clean TiN(100) vs. a-SiO2 with 4.1 OH/nm², initial uptake of tricarbonyl(trimethylenemethane)ruthenium after the inhibitor butanal (100 Pa; a full layer wherever it stays), gas-phase precursor at a pressure of 10 Pa by transition-state theory on optB88-vdW//r2SCAN+rVV10 (no better than guessing on published processes) (remark: r2SCAN+rVV10 missed its lab check on sticking probabilities; first steps on ideal surfaces, not a film's selectivity; one patch of a glass that a learned potential made; the limits are for a further step that takes 1 s or no time; the reference surface relaxed to a lower form; the slab has a lower form; this approach missed its lab check on selectivity; uptake on TiN(100) is rough) → lower bound on log₁₀(r_TiN(100)/r_SiO2) at 250 °C -19.9, lower bound on log₁₀(r_TiN(100)/r_SiO2) at 350 °C -18.5, upper bound of the log10 uptake-rate ratio of TiN(100) to SiO2 at 250 °C -17.6, upper bound of the log10 uptake-rate ratio of TiN(100) to SiO2 at 350 °C -12.3